Computed values

| Formula | Symmetry | Functional | Electronic density of states near the Fermi level (within about 0.4 eV) [states/eV per atom] |
|---|---|---|---|
| Nb3Mo13 | #38 | r²SCAN+SOC | 0.524 |